CF adsorbed on Ru(0001) with an I precoverage of 5.9 nm⁻², slab area 1.02 × 10⁻¹⁴ cm² per cell | optB88-vdW//rev-vdW-DF2 (remark: the same calculation in rev-vdW-DF2 missed its lab check on clean surfaces) | formation energy (against CH4(g), HF(g) and H2(g)): 1.49 eV | change in adsorption energy from the clean surface (positive if weaker): 0.43 eV
F-doped amorphous Ga-Zn-O (one F_O, Ga:Zn = 5:1), O site, pre-defect bonds 1.81/1.92 Å to Ga and 2.02 Å to Zn, EF = EC, vs. ½F₂ and ½O₂ | HSE06 hybrid DFT (remark: a learned potential made the glass; not checked against measurements; one site in one model; the ion has left its site, so it's more like an interstitial near a neutral vacancy) | formation energy (charge -1): 0.43 eV
SiClN(CH₃)₂ adsorbed on the ScSi (010) face terminated by scandium and silicon (c axis shortest, b axis longest) | rev-vdW-DF2 (remark: this method missed its lab check; some starts fell apart, so it may be short-lived) | formation energy (against CH4(g), NH3(g), SiH4(g), HCl(g) and H2(g)): -0.47 eV
Ni(CH3CH(CH2)CH3)Cl adsorbed on Al-terminated Ni2Al3(10-11) | optB88-vdW//rev-vdW-DF2 (remark: the same calculation in rev-vdW-DF2 missed its lab check) | formation energy (against Ni(s), CH4(g), HCl(g) and H2(g)): -0.56 eV
SiH3 adsorbed on Ru/Si-terminated CsCl-type RuSi(110) precovered with 8.2 CH3 per nm², slab area 0.97 × 10⁻¹⁴ cm² per cell | r2SCAN+rVV10//rev-vdW-DF2 (remark: the same calculation in rev-vdW-DF2 missed its lab check on clean surfaces; the surface itself rearranges; the layer rearranges into a higher form than its reference, and a lower one may exist) | formation energy (against SiH4(g) and H2(g)): -0.42 eV | change in adsorption energy from the clean surface (positive if weaker): 1.04 eV
atomic Al adsorbed on Al/Co-terminated CoAl(110) precovered with 14.3 Al per nm², slab area 0.91 × 10⁻¹⁴ cm² per cell | rev-vdW-DF2 (remark: this method missed its lab check on clean surfaces) | formation energy (against Al(s)): 0.04 eV | change in adsorption energy from the clean surface (positive if weaker): 0.60 eV
SiH₂CH₃ on PF₃-covered, Si-terminated Mo₃Si(110) (PF₃ coverage 3.7 nm⁻²), slab area 1.35 × 10⁻¹⁴ cm² per cell | RPBE//rev-vdW-DF2 (remark: the same calculation in rev-vdW-DF2 missed its lab check on clean surfaces; the layer rearranges into a higher form than its reference, and a lower one may exist) | formation energy (against CH4(g), SiH4(g) and H2(g)): 0.40 eV | change in adsorption energy from the clean surface (positive if weaker): 0.81 eV
interstitial hydrogen close to the interface of SiO₂ with the (11̄00) face of 4H-SiC, interface 2, 5.6 Å into a-SiO₂, charge +1: bonded to 1 O, charge -1: bonded to 1 O, EF at VBM of 4H-SiC, against gas-phase H₂ molecules | r2SCAN meta-GGA (remark: one site in one model; the H stays a proton, with its electrons on the stack's own atoms; not checked against measurements) | formation energy (charge 0): 2.09 eV
interstitial N near the interface of amorphous Al2O3 on amorphous InGa3Zn2O8, 0.7 Å into the amorphous InGa3Zn2O8 from interface 2, bonded to 1 In + 2 O at charge +3, bonded to 1 Ga + 1 O + 2 Zn at charge -1, Fermi level at the VBM of amorphous InGa3Zn2O8, against N2 molecules | HSE06 hybrid DFT (remark: one site in one model; includes a wider rearrangement of the stack; not checked against measurements) | formation energy (charge +2): -1.46 eV | formation energy (charge +1): 0.74 eV
Mo(CH₂CHCH₂)₃(CH₂CHCH) adsorbed on Mo(110) with an O precoverage of 9.1 nm⁻², slab area 1.75 × 10⁻¹⁴ cm² per cell | RPBE//rev-vdW-DF2 (remark: the same calculation in rev-vdW-DF2 missed its lab check on clean surfaces) | formation energy (against Mo(s), CH4(g) and H2(g)): 16.17 eV | change in adsorption energy from the clean surface (positive if weaker): 3.51 eV
oxygen vacancy (V_O) close to the interface between amorphous ZrO₂ and amorphous SiO₂, layer: amorphous ZrO₂, distance from interface 2: 0.6 Å, bonded atoms: 1 Si + 2 Zr, Fermi level: VBM of a-ZrO₂, reference: O₂ molecules | r2SCAN meta-GGA (remark: one site in one model; includes a wider rearrangement of the stack; not checked against measurements) | formation energy (charge 0): 6.33 eV | formation energy (charge -2): 14.41 eV
SiH2I adsorbed on Si-terminated C54-TiSi2(111) precovered with 4.4 CH3CH(CH3)O per nm², 1.36 nm² cell | RPBE//rev-vdW-DF2 (remark: the same calculation in rev-vdW-DF2 missed its lab check on clean surfaces; the surface itself rearranges; the layer rearranges into a higher form than its reference, and a lower one may exist; the layer has a lower arrangement that the search missed; the search may have missed a lower arrangement of the layer) | formation energy (against SiH4(g), HI(g) and H2(g)): 1.00 eV | change in adsorption energy from the clean surface (positive if weaker): 1.80 eV
AlH2(N(CH3)3) adsorbed on Al/Cu-terminated θ-CuAl2(101) | rev-vdW-DF2 (remark: this method missed its lab check) | formation energy (against Al(s), CH4(g), NH3(g) and H2(g)): 1.38 eV
AlH(CH₃) on the Al/Ni-terminated (110) surface of NiAl at an initial PF₃ coverage of 3.2 nm⁻², slab area 0.94 × 10⁻¹⁴ cm² per cell | RPBE//rev-vdW-DF2 (remark: the same calculation in rev-vdW-DF2 missed its lab check on clean surfaces) | formation energy (against Al(s) and CH4(g)): -0.08 eV | change in adsorption energy from the clean surface (positive if weaker): 0.03 eV
H interstitial near the amorphous HfO₂/amorphous In₂O₃ interface, on the a-HfO₂ side, 3.4 Å from interface 1, bonds: 1 O at charge +1, 2 Hf at charge -1, Fermi level at the valence band maximum of a-In₂O₃, chemical potential from H₂ molecules | r2SCAN meta-GGA (remark: one site in one model; its depth differs with its charge; not checked against measurements) | formation energy (charge +1): -2.26 eV
CH2CHCH2 adsorbed on Si-terminated MnP-type RhSi(011) (axes b < a < c) precovered with 6.3 Cl per nm², 1.58 nm² cell | optB88-vdW//rev-vdW-DF2 (remark: the same calculation in rev-vdW-DF2 missed its lab check on clean surfaces) | formation energy (against CH4(g) and H2(g)): 2.75 eV | change in adsorption energy from the clean surface (positive if weaker): 0.64 eV
interstitial oxygen close to the interface of o-Hf₀.₅Zr₀.₅O₂(100) with amorphous SiO₂, 0.8 Å into the amorphous SiO2 from interface 2, bonded to 1 O + 1 Si at charge +2, bonded to 1 Hf + 2 Si at charge -2, Fermi level at the VBM of orthorhombic Hf0.5Zr0.5O2, against O2 molecules | r2SCAN meta-GGA (remark: one site in one model; not converged with the cell's size; not checked against measurements) | formation energy (charge -2): 4.37 eV
SiF adsorbate on the Si termination of HfSi(210) (axis convention b < c < a) | optB88-vdW//rev-vdW-DF2 (remark: the same calculation in rev-vdW-DF2 missed its lab check; some starts fell apart, so it may be short-lived) | formation energy (against HF(g), SiH4(g) and H2(g)): -1.26 eV
interstitial hydrogen near the interface between Al₂O₃ and Si(001), 0.8 Å into the amorphous Al2O3 from interface 2, the lower (001) face of Si against Al2O3, bonded to 1 O at charge +1, bonded to 1 Si at charge -1, Fermi level at the VBM of Si, against H2 molecules | HISS (remark: one site in one model; the defect moves or rebonds away from this site; not checked against measurements) | formation energy (charge 0): 1.40 eV
interstitial oxygen in amorphous indium gallium zinc oxide (In:Ga:Zn = 1:1:2), site hosting a peroxide (O–O) dimer at q = 0, O neighbours Ga at 1.97, 2.05 Å, partner O neighbours Ga at 1.92 Å and Zn at 1.95 Å, n-type limit with EF at the CBM, O chemical potential from ½O₂ | HISS (remark: a learned potential made the glass; not checked against measurements, and a related check on crystals missed; one site in one model; includes a lasting rearrangement of the glass) | formation energy (charge -2): -1.76 eV
Hf_Al near the a-HfO₂/a-Al₂O₃ interface, 5.1 Å into the amorphous Al2O3 from interface 1, at a site bonded to 5 O, Fermi level at the VBM of amorphous HfO2, against hcp Hf and fcc Al | HISS (remark: one site in one model; a hybrid's energy for a metal is a doubtful reference; not checked against measurements) | formation energy (charge +1): -5.25 eV
SiH₂Cl adsorbed on a silicon-terminated NiSi₂(111) slab precovered with 8.7 chlorine atoms per nm², slab area 1.15 × 10⁻¹⁴ cm² per cell | RPBE//rev-vdW-DF2 (remark: the same calculation in rev-vdW-DF2 missed its lab check on clean surfaces; the surface itself rearranges; the layer rearranges into a higher form than its reference, and a lower one may exist) | formation energy (against SiH4(g), HCl(g) and H2(g)): 1.22 eV | change in adsorption energy from the clean surface (positive if weaker): 2.18 eV
AlH(dmap) adsorbed on Al/Cu-terminated η2-CuAl(001) (axes b < c < a), dmap: 1-dimethylamino-2-propoxide | r2SCAN+rVV10//rev-vdW-DF2 (remark: the same calculation in rev-vdW-DF2 missed its lab check) | formation energy (against Al(s), CH4(g), H2O(g), NH3(g) and H2(g)): 1.90 eV
SiH₂I on Ni/Si-terminated NiSi(111) with preadsorbed acac (1.9 nm⁻²), 1.54 nm² cell, acac: acetylacetonate | optB88-vdW//rev-vdW-DF2 (remark: the same calculation in rev-vdW-DF2 missed its lab check on clean surfaces) | formation energy (against SiH4(g), HI(g) and H2(g)): -1.63 eV
interstitial N near the interface of SiO2 on Si(001) (model 2), 1.3 Å into the Si from interface 1, bonded to 3 Si at charge +1, bonded to 3 Si at charge -1, Fermi level at the VBM of Si, against N2 molecules | HISS (remark: one site in one model; includes a wider rearrangement of the stack; the defect moves or rebonds away from this site; not checked against measurements) | formation energy (charge 0): -0.13 eV | formation energy (charge -1): 0.96 eV
CH₂ adsorbed on Rh(111) with an Cl precoverage of 6.0 nm⁻², slab area 1.01 × 10⁻¹⁴ cm² per cell | optB88-vdW//rev-vdW-DF2 (remark: the same calculation in rev-vdW-DF2 missed its lab check on clean surfaces) | formation energy (against CH4(g) and H2(g)): 1.05 eV | change in adsorption energy from the clean surface (positive if weaker): 0.30 eV
Co/Si-terminated CoSi₂(110) with adsorbed CH₃CCCHCCHCH | optB88-vdW//rev-vdW-DF2 (remark: the same calculation in rev-vdW-DF2 missed its lab check) | formation energy (against CH4(g) and H2(g)): 7.00 eV
Ir(100) with adsorbed CH₂CHCHC | RPBE//rev-vdW-DF2 (remark: the same calculation in rev-vdW-DF2 missed its lab check) | formation energy (against CH4(g) and H2(g)): 4.44 eV
Si_Hf near the a-HfO₂/a-In₃GaZn₂O₈ interface, 6.2 Å into the amorphous HfO2 from interface 1, at a site bonded to 6 O, Fermi level at the VBM of amorphous In3GaZn2O8, against Si and hcp Hf | HISS (remark: one site in one model; a hybrid's energy for a metal is a doubtful reference; not checked against measurements) | formation energy (charge 0): 3.13 eV
interstitial H defect near the a-SiO₂/β-Ga₂O₃ interface with (010) orientation, 1.6 Å into the amorphous SiO2 from interface 2, bonded to 1 O at charge +1, bonded to 1 Ga at charge -1, Fermi level at the VBM of β-Ga2O3, against H2 molecules | r2SCAN meta-GGA (remark: one site in one model; the H stays a proton, with its electrons on the stack's own atoms; not checked against measurements) | formation energy (charge 0): 0.51 eV
H interstitial near the amorphous HfO₂/amorphous SiO₂ interface, 0.1 Å inside a-HfO₂ from interface 1, coordinated by 1 O (q = +1) or 1 Si (q = -1), EF = EV of a-HfO₂, H₂ molecule reference | HISS (remark: one site in one model; not checked against measurements) | formation energy (charge +1): -3.34 eV
interstitial O near the interface of amorphous HfO2 on monolayer MoS2, 3.7 Å into the amorphous HfO2 from interface 2, bonded to 1 Hf + 1 O at charge +1, bonded to 3 Hf at charge -2, Fermi level at the VBM of monolayer MoS2, against O2 molecules | HISS (remark: one site in one model; its depth differs with its charge; not checked against measurements) | formation energy (charge +1): 1.04 eV | formation energy (charge -2): 3.64 eV